DFT results

CdPtRh2O6 in Cmmm by r2SCAN => density 8.84 g/cm³, energy above competing phases -3 meV/atom, cohesive energy 4.43 eV/atom, states at Fermi level 0.39 per eV per atom
TiSnS2 in R-3m, (01-12) surface by r2SCAN => work function 4.6 eV
rhombohedral Fe12Rh in R-3 by r2SCAN => largest atomic moment 2.89 μB, magnetisation 2.49 T, size of the spin polarisation at Fermi level 62 %, lead of parallel spins over the best other order 136 meV per magnetic atom
Nb4As3 in Cmcm, (112) surface by r2SCAN => work function 4.2 eV
rhombohedral Tb2CBr2 in R-3m, (0001) slab by r2SCAN+D4 (remark: 4f levels left out) => ionization energy 5.9 eV
monoclinic AgSb2S3Cl in P2_1/m, (210) slab by r2SCAN => surface energy 0.2 J/m2
Mg2SnSe4 in Pnma, (100) surface by r2SCAN => ionization energy 6.5 eV
monoclinic Sr19Al9N9 in C2/m, (110) slab by r2SCAN+rVV10 => surface energy 0.7 J/m2